At the revTPSS level, a neutral Fe vacancy in LaFe4P12 (space group Im-3) (34-atom cell, from the pure elements) (remark: doubtful: it includes the strain energy of another functional's geometry) shows a formation energy of 3.80 eV.